Calculated properties

| Compound | System | Functional | Remark | log10 of net reaction events per site per second at 150 °C, disregarding competing reactions | log10 of net reaction events per site per second at 250 °C, disregarding competing reactions | log10 of net reaction events per site per second at 350 °C, disregarding competing reactions |
|---|---|---|---|---|---|---|
| amorphous SiO2 surface bearing 4.1 OH groups per nm² | reaction O-[C4H12NSi]* + Ru(EtCp)2 → O-Ru(EtCp)* + [C4H12NSi]EtCp (Ru(EtCp)2 = bis(ethylcyclopentadienyl)ruthenium) at a full inhibitor layer of bis(dimethylamino)dimethylsilane (bound by SiMe2(NMe2)2 + H* → SiC4H12N* + C2H7N; 2.1 per nm²), supercell area 1.45 nm², p_gas = 10 Pa | transition-state theory on optB88-vdW//r2SCAN+rVV10 | not checked against measurements; from a constrained structure, not a true saddle; one patch of a glass that a learned potential made; the final products' energy is unknown; the slab has a lower form; with estimated vibrations | -40.8 | -33.6 | -28.7 |